DFT results

| formula | symmetry | method | absorption of a small sphere in water (400 to 700 nm) [μm²/μm³] | absorption of a small sphere in water (700 to 1350 nm) [μm²/μm³] |
|---|---|---|---|---|
| RuCuZnGa | F-43m | r2SCAN meta-GGA | 23 | 6.2 |
| hexagonal zirconium copper antimonide (Zr5CuSb3) | P63/mcm | r2SCAN meta-GGA | 15 | 5.8 |
| BaAg2Au2 | I4/mmm | r2SCAN meta-GGA | 35 | 8.4 |
| monoclinic lanthanum iridium carbide (LaIrC2) | Cc | r2SCAN meta-GGA | 10 | 2.5 |
| tetragonal intermetallic Pt2CoAl | I4/mmm | r2SCAN meta-GGA | 13 | 4.9 |
| Th2Hg3Sn3 | Pmmm | r2SCAN meta-GGA | 19 | 3.7 |
| BaRhAl6 | P4/mmm | r2SCAN meta-GGA | 17 | 5.9 |
| CaAg3Al2 | P6/mmm | r2SCAN meta-GGA | 26 | 5.0 |